PBEsol predicts that beryllium (Cmcm, no. 63) has a mean density of states in a window of roughly ±0.4 eV centred on EF of 0.066 states/eV per atom.